Calculated properties

- HfSnTe4 (space group P-3m1), at 8 GPa: HSE06+D3(BJ) density of states within about 0.4 eV of the Fermi energy 0.269 states/eV per atom
- TiRu6Si5 (space group Cmmm): HSE06 density of states within about 0.4 eV of the Fermi energy 0.091 states/eV per atom
- Mn4CoRh7Al4 (space group P-43m), constrained to the Mn4CoCu7Al4 lattice: PBEsol density of states within about 0.4 eV of the Fermi energy 0.519 states/eV per atom, spin polarization near the Fermi level 83.45 %, largest single-site spin moment (m_max) 3.170 μB
- C4N5S3 (space group P-1), -1% uniaxial strain along [010]: r2SCAN+D3(BJ) density of states within about 0.4 eV of the Fermi energy 0.184 states/eV per atom
- La2IrIn8 (space group P4/mmm), -2% strain applied along the [110] axis: PBEsol density of states within about 0.4 eV of the Fermi energy 0.398 states/eV per atom, strain energy per atom 3.126 meV atom⁻¹, tension-positive uniaxial stress -2.061 GPa
- Mo2Ta2S5Se3 (space group P3m1), at 3 GPa: r2SCAN+D3(BJ) density of states within about 0.4 eV of the Fermi energy 0.442 states/eV per atom
- Pd3CoPtNi7 (space group Pmm2): HSE06 density of states within about 0.4 eV of the Fermi energy 0.371 states/eV per atom, spin polarization near the Fermi level -40.09 %, largest single-site spin moment (m_max) 2.396 μB
- Ta2IrAl3 (space group P63/mmc), at 8 GPa: WC density of states within about 0.4 eV of the Fermi energy 0.505 states/eV per atom
- La3TiAl2O9 (space group P-3m1), at 6 GPa: r²SCAN density of states within about 0.4 eV of the Fermi energy 0.234 states/eV per atom, spin polarization near the Fermi level 80.12 %, largest single-site spin moment (m_max) 0.693 μB
- Ni5Cu7 (space group P3m1), -2.4% (0001) biaxial strain: r²SCAN density of states within about 0.4 eV of the Fermi energy 0.721 states/eV per atom, spin polarization near the Fermi level -46.25 %, largest single-site spin moment (m_max) 0.612 μB
- V10MnCuSi4 (space group I-42m), at 20 GPa: LDA density of states within about 0.4 eV of the Fermi energy 0.703 states/eV per atom
- HfNbTaTiC4 (space group P-1): LDA density of states within about 0.4 eV of the Fermi energy 0.298 states/eV per atom
- Si-II: r2SCAN+D4 density of states within about 0.4 eV of the Fermi energy 0.330 states/eV per atom, energy relative to the P6/mmm phase -5.03 meV atom⁻¹
- C10H6Br2AgI4N2 (space group P-1), at 2 GPa: HSE06+D3(BJ) (remark: doubtful: the average over energy may be far from the value at the Fermi level itself, and can even change the other way) density of states within about 0.4 eV of the Fermi energy 0.113 states/eV per atom
- La5Zn3 (space group P63/mcm): PBEsol density of states within about 0.4 eV of the Fermi energy 1.373 states/eV per atom
- Nb3GeO6 (space group P6322), +0.8% (0001) biaxial strain: LDA density of states within about 0.4 eV of the Fermi energy 0.430 states/eV per atom
- ZrTi3Se8 (space group R-3m): rev-vdW-DF2 density of states within about 0.4 eV of the Fermi energy 0.309 states/eV per atom
- Pt5Cu2Al7 (space group Cmmm): PBEsol density of states within about 0.4 eV of the Fermi energy 0.249 states/eV per atom
- Ba3La6Fe2Co (space group P-31m): HSE06 density of states within about 0.4 eV of the Fermi energy 0.870 states/eV per atom
- Nb4ZrC3 (space group P63/mmc): OFR2 density of states within about 0.4 eV of the Fermi energy 0.561 states/eV per atom
- G-phase MnAl12, at 5 GPa: PBEsol density of states within about 0.4 eV of the Fermi energy 0.276 states/eV per atom
- pyrochlore PbSnO3, at 2 GPa: r²SCAN density of states within about 0.4 eV of the Fermi energy 0.603 states/eV per atom
- Mg2FeO4 (space group Cmmm), parallel magnetic moments: LDA density of states within about 0.4 eV of the Fermi energy 0.473 states/eV per atom, spin polarization near the Fermi level -99.88 %, largest single-site spin moment (m_max) 1.634 μB
- NbIr (space group Pmma): LDA density of states within about 0.4 eV of the Fermi energy 0.865 states/eV per atom
- B6AlSb6As (space group R3m), at 2 GPa: r²SCAN density of states within about 0.4 eV of the Fermi energy 0.101 states/eV per atom
- Zr3NbMg2C2 (space group P3m1), ordered P3m1 structure with 17% unlike-atom pairs: LDA density of states within about 0.4 eV of the Fermi energy 0.760 states/eV per atom
- Ca3Ni7SiGe (space group R-3m), R-3m order with 0% unlike pairs: r²SCAN density of states within about 0.4 eV of the Fermi energy 0.547 states/eV per atom, energy relative to the ordered R3m structure -3.394 meV atom⁻¹
- NpB2Ge (space group R-3m): PBEsol density of states within about 0.4 eV of the Fermi energy 1.628 states/eV per atom, spin polarization near the Fermi level 70.24 %, largest single-site spin moment (m_max) 3.329 μB
- MoReS2Te2 (space group Imm2): PBEsol density of states within about 0.4 eV of the Fermi energy 0.421 states/eV per atom
- VMoNi4 (space group Pmmn): HSE06 density of states within about 0.4 eV of the Fermi energy 0.518 states/eV per atom
- MoCu (space group Pnma): LDA density of states within about 0.4 eV of the Fermi energy 0.692 states/eV per atom
- Co2Ge3Si (space group Aem2): PBEsol density of states within about 0.4 eV of the Fermi energy 0.408 states/eV per atom